Computed values

vdW-DF run on Nb2Co2In in P4/mbm, (100) surface, 3.5 Å film finished: work function = 3.69 eV
PBEsol run on pyrite-type lithium superoxide (001), slab thickness = 9.6 Å finished: work function = 5.37 eV
HSE06 run on monoclinic GaAlNP in Cm, substitutional tellurium on the phosphorus site (TeP) (site 2 of 3), site fraction 1/9 (remark: doubtful: it includes the strain energy of another functional's geometry) finished: substitutional energy = 2.43 eV
r2SCAN run on tetragonal Nb₂Rh (101) in I4/mcm, slab thickness = 8.0 Å finished: surface energy per unit area = 2.52 J/m²
r2SCAN run on monoclinic ordered Sn₀.₅Ge₀.₂₅Si₀.₂₅ in Pm, neutral germanium antisite on the silicon site (GeSi) (next to 1 Ge and 3 Sn), 24-atom supercell, referenced to the pure elements finished: formation energy E_f = -0.21 eV
PBEsol run on B-tantalum pentoxide (110), slab thickness = 9.1 Å finished: conduction band minimum below the vacuum level = 3.63 eV [expt.: Ta2O5 (phase not stated): electron affinity = 3.3 eV]
HSE06 run on SrCa3Hf4O12 in Pm, S substituting for O (site 4 of 8), 1 in 24 finished: theoretical max. energy gap near EF = 5.317 eV, theoretical HOMO-LUMO energy gap ΔEHL = 5.317 eV
r2SCAN run on tetragonal Ru₂NiCu (110) in P4/mmm, slab thickness = 3.6 Å (remark: doubtful) finished: near-Fermi-level density of states (DOS, window half-width ≈ 0.2 eV) = 1.453 states/eV per atom
r2SCAN run on orthorhombic Ag₂Cu₃NiSn₂ in Pmm2, neutral copper antisite on the tin site (CuSn) (site 1 of 2), supercell of 32 atoms finished: mean radial shift ⟨Δr⟩ of the defect's first neighbours (negative if inward) = -0.104 Å, largest host-atom relaxation distance = 0.250 Å
r2SCAN run on Y3CBi in P4/mbm, (100) surface, 6.9 Å film finished: near-Fermi-level density of states (DOS, window half-width ≈ 0.2 eV) = 0.726 states/eV per atom
HSE06 run on tetragonal La₂AlGe₂ in P4/mbm, neutral aluminum antisite on the germanium site (AlGe), supercell of 30 atoms finished: near-Fermi-level density of states (DOS, window half-width ≈ 0.4 eV) = 0.362 states/eV per atom
sX-LDA run on rhombohedral RaSrS₂ in R3̄m, substitutional phosphorus on the sulfur site (PS), site fraction 1/14 finished: total spin moment per cell = 1 μB, max. atomic spin moment ms = 0.362 μB